Simulation summary

## BaRaCaWO6 in F-43m
HSE06 results
calculated smallest direct gap: 4.299 eV

## monoclinic TaLa2LiO6 in P21/c
HSE06 results
calculated smallest direct gap: 5.631 eV